Simulation summary

* orthorhombic calcium europium iron silicide CaEuFe₄Si₄ (Cmmm), -3% biaxial strain in the (010) plane, other dimensions held: SCAN+rVV10 (remark: doubtful: the average over energy may be far from the value at the Fermi level itself, and can even change the other way) DOS within ~0.2 eV of EF 0.877 states/eV per atom